Computed values

* AlAu2Zr3 (Fd-3m): r2SCAN meta-GGA DOS(E_F) (with SOC) 0.74 per eV per atom
* Cu3RhNi2 (P2_1/m): r2SCAN meta-GGA V_zz(Rh) 1.97 ×10²¹ V/m², electric field gradient asymmetry η at the rhodium nucleus 0.49
* AuAg4F5 (Immm): r2SCAN meta-GGA volume scaling exponent of the magnetic moment -1.14, bulk modulus of elasticity 54.0 GPa
* BiAgTlCl6 (C2): HSE06 hybrid DFT theoretical smallest direct gap 0.88 eV, theoretical band gap with SOC 0.84 eV